distorted cubic TaN(100) without adsorbates, surface Ta atom (bonded to 5 N, and to O of the adsorbate; 0.1 Å below the adsorbate-free surface's top heavy atom) beside reacted N2O (split into N2 (on Ta) and O (on Ta)), coverage 0.65 per nm² by RPBE ΔSCF on r²SCAN+rVV10 geometries (remark: its lab check passed, but had no case like this; the thin slab distorts; the surface is metastable, as it has a lower form; the slab is probably too thin, so it may be 0.4 eV off; its calibration, in a metal, may not carry over; other products may be lower) -> core-level Ta 4f7/2 binding energy (from the Fermi level, calibrated to one measured line) 24.42 eV
bare Ta(110) surface, surface Ta atom (bonded to 10 Ta, and to Al of the adsorbate; level with the adsorbate-free surface's top heavy atom; one of 2 alike) beside reacted AlCl3 (split into Al (on Ta) and 3 × Cl (on Ta)), coverage 0.81 per nm² by r²SCAN ΔSCF on r²SCAN+rVV10 geometries (remark: its lab check passed, but had no case like this; other products may be lower) -> core-level Ta 4f7/2 binding energy (from the Fermi level, calibrated to one measured line) 21.68 eV, core-level Ta 4f7/2 binding-energy shift (relative to the substrate's own line) 0.11 eV, initial-state part of the Ta 4f7/2 shift (relative to the substrate's own line) 0.17 eV, final-state (screening) part of the Ta 4f7/2 shift (relative to the substrate's own line) -0.06 eV